Simulation summary

[binary-encounter-Bethe (BEB) theory on G0W0 levels//ωB97X-D3(BJ)] gaseous Ni(CO)(PMe3), name: carbonyl(trimethylphosphine)nickel (remark: not checked against measurements): peak total electron-impact ionization cross section = 22.3 Å², electron energy at the peak of the ionization cross section = 80 eV
[binary-encounter-Bethe (BEB) theory on G0W0 levels//ωB97X-D3(BJ)] gaseous Ta(OH)3, name: trihydroxotantalum (remark: not checked against measurements): peak total electron-impact ionization cross section = 12.5 Å², electron energy at the peak of the ionization cross section = 74 eV
[binary-encounter-Bethe (BEB) theory on G0W0 levels//ωB97X-D3(BJ)] gaseous SiEtF, name: ethylfluorosilicon (remark: this method missed its lab check): peak total electron-impact ionization cross section = 10.3 Å²
[binary-encounter-Bethe (BEB) theory on G0W0 levels//ωB97X-D3(BJ)] gaseous NiCp, name: (cyclopentadienyl)nickel (remark: not checked against measurements): peak total electron-impact ionization cross section = 16.6 Å², electron energy at the peak of the ionization cross section = 84 eV